Simulation summary

Q: What does HSE give for YTbSm2N4 (#10) (remark: 4f levels left out)?
A: The calculated lowest direct bandgap is 0.77 eV.

Task: estimate the HSE result for C9H11CdClN6O (#2).
Answer: calculated lowest direct bandgap 4.52 eV and calculated band gap with SOC 4.50 eV

Task: estimate the HSE result for KBaAuS2 (P2/c).
Answer: calculated lowest direct bandgap 3.35 eV, calculated band gap with SOC 3.05 eV and calculated minimum vertical band gap in the presence of SOC 3.26 eV

Q: What does r2SCAN+U give for BaTi3(BO3)4 (C2)?
A: The calculated lowest direct bandgap is 0.74 eV.

Q: What does HSE give for ordered Hg0.25Cd0.75Te (#121)?
A: The calculated lowest direct bandgap is 1.15 eV, the calculated band gap with SOC is 0.85 eV and the calculated minimum vertical band gap in the presence of SOC is 0.85 eV.
Experimentally, Hg0.25Cd0.75Te (alloy, F-43m) has an optical gap of 1.03 eV (film, electrodeposited, annealed at 300 C, optical absorption) and an optical gap of 1.15 eV (film, electrodeposited as x = 0.72, annealed at 300 C with Hg loss, optical absorption).

Q: What does r²SCAN give for Rh3Tl2RbF12 (#166)?
A: The calculated lowest direct bandgap is 1.44 eV and the calculated band gap with SOC is 1.36 eV.

Q: What does HSE give for UHBr2 (#160)?
A: The calculated lowest direct bandgap is 2.23 eV.

Task: estimate the HSE result for Ga3SiCN3 (Pm).
Answer: calculated lowest direct bandgap 3.85 eV and calculated band gap with SOC 3.85 eV